Calculated properties

compound, space group, functional, theoretical largest energy gap near the Fermi level [eV], theoretical HOMO-LUMO gap [eV]
Hf3Zr2S9Se, Cm, r2SCAN+D3(BJ)-ATM, 1.015, 1.015